HSE06+D3 gives triclinic Au1 O3 Se1 in P1̄ a theoretical energy band gap of 2.5 eV.

r²SCAN+U+rVV10 predicts that K2TiF6 in P-3m1 has a bulk modulus K of 38 GPa.

r²SCAN, for the best-conducting or the mean polarisation gives hexagonal Sb1 Sc4 Te3 in P6₃/mmc (remark: above a zero of ε1 at 1.40 eV that is too damped to count) an energy of the first plasmon for the polarisation of highest conductivity or averaged over polarisations of 16.50 eV.

r²SCAN+U predicts that Ba3SrY8Cu4O20 in Pm has a shear modulus μ of 69 GPa and a Young's modulus E of 176 GPa.